At the HSE06+D3(BJ)//r2SCAN+rVV10 level, a Zn monomer on bare GaAs(110) (no reaction with the surface) (remark: the same calculation in r2SCAN+rVV10 missed its lab check) shows a binding energy against the free atom (positive if bound) of 0.98 eV.